Calculated properties

sapphire (Al2O3), iron incorporated on the aluminum sublattice (Fe_{Al}), charge -2, spin 3/2, about C3 symmetry, nucleus: Fe with 6 O at 2.02 to 2.29 Å, part of the defect and with the most spin by hybrid DFT (HSE06) (remark: transition-metal guests' couplings missed their lab check; the orbital term is left out, and may be large) → isotropic hyperfine constant a of iron-57 -18.3 MHz, axial component T of the ⁵⁷Fe hyperfine tensor (A∥ = a_iso + 2T) 1.99 MHz
GaN, pair made of iron incorporated on the gallium sublattice and a vacant nitrogen site (Fe_{Ga}–Va_{N}), charge +3, spin 5/2, about C3v symmetry, nucleus: Fe with 4 N at 1.90 to 2.33 Å and 3 Ga at 2.71 Å, part of the defect and with the most spin by PBEsol on HSE06 geometries (remark: transition-metal guests' couplings missed their lab check; the orbital term is left out, and may be large) → isotropic hyperfine constant a of iron-57 0.29 MHz, axial component T of the ⁵⁷Fe hyperfine tensor (A∥ = a_iso + 2T) -0.34 MHz